Computed values

formula  symmetry  case  functional  remark  result  observed
tetragonal ordered Hf0.5Ti0.5Al3  P4/mmm  -  MACE-MPA-0 (machine-learned potential)  -  bulk modulus 117 GPa  -
monoclinic ordered MgZnSn0.5Ge0.5O4  C2/m  -  DFT (r2SCAN)  -  wavenumber of the lowest-lying optical phonon at the Brillouin zone centre (negative if imaginary) 131.8 cm-1  -
monoclinic H3I3S3TiZr2  Cm  constrained to the Zr2TiS3H3Br3 lattice  DD-r2SCANH  -  computed direct gap E_g,dir 2.362 eV  -
PdMg5  P-62m  -  HSE03  -  atomic volume 19.7 Å^3/atom  -
tetragonal ordered ScP0.5Sb0.5  P4/mmm  -  DFT (r2SCAN)  -  wavenumber of the lowest-lying optical phonon at the Brillouin zone centre (negative if imaginary) 94.45 cm-1  -
rhombohedral Sr4Te3  R-3m  +1% strain applied along the [11-20] axis  DFT (r2SCAN)  without LO-TO splitting  maximum zone-center phonon frequency (no LO-TO splitting) 150 cm-1  -
NbCr2C2  R-3m  +1.5% uniaxial strain along [1-100], other dimensions held  DFT (r2SCAN)  without LO-TO splitting  maximum zone-center phonon frequency (no LO-TO splitting) 602 cm-1  -
hexagonal ordered Cs2NaP0.5As0.5  P-6m2  -  DFT (r2SCAN)  -  formation enthalpy -0.41 eV/atom  -
cubic Ba2O6PdY  Fm-3m  -  r2SCAN+rVV10  -  DOS near E_F (about ±0.2 eV) 0.838 states/eV per atom  -
orthorhombic Ge3PbSi  Imm2  -  DFT (r2SCAN)  -  mass density 5.914 g cm⁻³; avg. NN distance r_NN 2.508 Å; a 4.135 Å; b 4.138 Å; c lattice constant 29.75 Å; mean distance between the lead site and the 4 closest atoms 2.676 Å  -
Ca2AgO6I  R3  +4.5% uniaxial strain along [1-100], other dimensions held  DFT (r2SCAN)  -  computed E_g 1.82 eV  -
tetragonal MgIn2Te4 (magnesium indium telluride)  I4/m  -  DFT (PBEsol)  -  m_e* 0.22 m0  -
triclinic BBaO3  P1  -  SevenNet-0 (machine-learned potential)  -  Voigt–Reuss–Hill shear modulus 18.13 GPa; modulus of elasticity (Hill average) 47.23 GPa; isotropic Poisson ratio (VRH) 0.303; polycrystalline P-wave velocity 4.029 km/s; transverse elastic wave velocity in the polycrystal 2.143 km/s; Debye temperature from elastic constants 280.0 K  -
rhombohedral GaGeSi2  R3m  -  TM  -  DOS near E_F (about ±0.2 eV) 0.383 states/eV per atom; Fermi velocity averaged over the Fermi surface 10.30 10⁵ m/s  -
Sr3SbBr3  Pm-3m  -  DFT (r2SCAN)  -  orientationally averaged effective hole mass (harmonic average) 0.374 m0  -
tetragonal Al2AsCuS2  I-4m2  constrained to the CuAl2AsSe2 lattice  DFT (PBEsol)  without LO-TO splitting  maximum zone-center phonon frequency (no LO-TO splitting) 404 cm-1  -
trigonal Cs2NaO9Ta3  P-3m1  -  DFT (PBEsol)  -  m_e* 0.43 m0  -
orthorhombic ordered InSe0.5S0.5  Pmn2_1  -  r2SCAN+D3(BJ)  -  orientationally averaged effective hole mass (harmonic average) 0.409 m0  -
D019 Ir3W  -  -  RPA@r2SCAN  -  formation enthalpy -0.35 eV/atom  -
hexagonal ordered Mg0.5Zn0.5O  P6_3mc  under 9 GPa pressure  vdW-DF-C09  -  atomic volume 11.3 Å^3/atom  -
orthorhombic ordered W0.5Mo0.5O2  Cmmm  -  DFT (PBEsol)  without LO-TO splitting  maximum zone-center phonon frequency (no LO-TO splitting) 734 cm-1  -
trigonal S3SiTl  P-31m  +1.5% equibiaxial strain in (0001)  rVV10  without LO-TO splitting  maximum zone-center phonon frequency (no LO-TO splitting) 480 cm-1  -
tetragonal HfO2 (hafnium(IV) oxide)  P4_2/nmc  -  hybrid DFT (HSE06)  -  a 3.576 Å; c lattice constant 5.185 Å; mass density 10.54 g cm⁻³; avg. NN distance r_NN 2.064 Å; shortest O–neighbor distance in the first coordination shell 2.064 Å; maximum first-shell bond length around oxygen 2.064 Å  HfO2 (tetragonal, P42/nmc): density = 10010 kg/m³, or 10.01 g/cm³
monoclinic Br4InKRb2  P2/m  +1% strain applied along the [001] axis  WC  -  computed E_g 3.05 eV  -
trigonal CN3Nb3V  P3m1  -  DFT (r2SCAN)  -  formation enthalpy -1.05 eV/atom  -
tetragonal AlCaZn3  I4mm  -  hybrid DFT (HSE06)  -  DOS near E_F (about ±0.2 eV) 0.334 states/eV per atom  -
rhombohedral ordered Cd0.5Zn0.5S0.75Se0.25  R3m  -  Stillinger-Weber (force field)  -  Voigt–Reuss–Hill shear modulus 39.46 GPa; modulus of elasticity (Hill average) 99.84 GPa; stiffness matrix element C11 125.1 GPa; stiffness matrix element C12 44.17 GPa; stiffness matrix element C13 41.24 GPa; stiffness matrix element C33 133.8 GPa  -
orthorhombic CuSiO3 (copper(II) metasilicate)  Pmma  -  PBEsol+D3(BJ)  not the ground state  net magnetic moment μ 0.20 μ_B/atom  -
tetragonal Co2GeLaP  I4mm  -  r2SCAN+rVV10  -  net magnetic moment μ 0.34 μ_B/atom  -
cubic AuHfIn  F-43m  -  DFT (r2SCAN)  without LO-TO splitting  maximum zone-center phonon frequency (no LO-TO splitting) 162 cm-1  -
tetragonal AuScY  I4mm  -  DFT (PBEsol)  -  bulk modulus 66 GPa  -
tetragonal AsLuO8PY  I-4m2  -  TASK  -  computed direct gap E_g,dir 6.247 eV  -